Computed values

Compound & Space group & Case & Theory & Mean NN distance [angstrom] & Separation of the film's two opposite outermost atomic planes [angstrom] & Shortest interatomic distance d$_{min}$ [angstrom] \\
\hline
(100)-oriented orthorhombic PtIrSi$_{2}$ surface & Pmn2$_{1}$, #31 & 7.1-Å-thick slab & PBEsol & 2.341 & 5.223 & 2.301 \\